| crystal | space group | method | shear modulus [GPa] | Young's modulus [GPa] |
|---|---|---|---|---|
| trigonal Pt3GeBi5 | P31m | r2SCAN+rVV10 | 23 | 63 |
| triclinic Ni7Sc2O10 | P-1 | r2SCAN+U | 96 | 245 |
| SrRh2Ge2 | I4/mmm | r2SCAN | 60 | 147 |
| rhombohedral Hf6Pb4B3 | R-3m | r2SCAN | 67 | 166 |
| trigonal Zr2NF2 | P-3m1 | r2SCAN | 45 | 112 |
| monoclinic NaLi2Ni2O4 | C2/m | r2SCAN+U | 44 | 109 |
| Ni2Pd4Pt3 | I4mm | r2SCAN | 81 | 217 |
| ThOs2P2 | C2/c | r2SCAN | 56 | 153 |
| monoclinic LuV31C31H | C2/m | r2SCAN | 204 | 498 |
| monoclinic La16Au24Al7I | Cm | r2SCAN | 24 | 66 |
| rhombohedral LiMgTiSbO6 | R3 | r2SCAN | 104 | 258 |
| triclinic Sr24MoSi7O7N | P1 | r2SCAN+rVV10 | 33 | 82 |